At the r2SCAN level, Ni5Nd2B4 (C2/m) shows an elastic constant C46 of -13.1 GPa.

At the r2SCAN level, Sn3Co2Mn (Cmmm) shows an elastic constant C11 of 184 GPa, an elastic constant C12 of 68.7 GPa, an elastic constant C13 of 46.6 GPa, an elastic constant C22 of 192 GPa, an elastic constant C23 of 43.4 GPa and an elastic constant C33 of 195 GPa.

According to r2SCAN, Zn6Mg5 (Cmmm) has an elastic constant C11 of 141 GPa, an elastic constant C12 of 35.7 GPa, an elastic constant C13 of 29.3 GPa, an elastic constant C22 of 141 GPa, an elastic constant C23 of 28.5 GPa and an elastic constant C33 of 85.3 GPa.

According to r2SCAN+rVV10, Ba3Se2S (C2/c) has an elastic constant C44 of 33.4 GPa, an elastic constant C55 of 33.5 GPa, an elastic constant C66 of 25.2 GPa, an elastic constant C15 of -12.0 GPa, an elastic constant C25 of 11.8 GPa and an elastic constant C35 of -0.2 GPa.

At the r2SCAN+rVV10 level, In2ZnSe3S (P1) shows an elastic constant C44 of 28.5 GPa, an elastic constant C55 of 28.4 GPa, an elastic constant C66 of 32.8 GPa, an elastic constant C14 of 0.1 GPa, an elastic constant C15 of 2.6 GPa and an elastic constant C16 of -3.0 GPa.

At the r2SCAN level, AuPt9Zr2 (P4/mmm) shows an elastic constant C11 of 312 GPa, an elastic constant C12 of 200 GPa, an elastic constant C13 of 191 GPa, an elastic constant C33 of 313 GPa, an elastic constant C44 of 93.8 GPa and an elastic constant C66 of 112 GPa.

According to r2SCAN+rVV10, AuSO4 (P-1) has an elastic constant C44 of 10.6 GPa, an elastic constant C55 of 23.7 GPa, an elastic constant C66 of 17.1 GPa, an elastic constant C14 of 0.1 GPa, an elastic constant C15 of -4.4 GPa and an elastic constant C16 of -3.0 GPa.

At the r2SCAN level, IrZrSc2 (Cmcm) shows an elastic constant C44 of 11.0 GPa, an elastic constant C55 of 48.5 GPa and an elastic constant C66 of 46.9 GPa.